Computed values

RaNiO3 in R-3m / r²SCAN / total magnetic moment per atom 0.00 Bohr magnetons per atom
Ag2MgAl2Se5 in P21 / r²SCAN+rVV10 / total magnetic moment per atom 0.00 Bohr magnetons per atom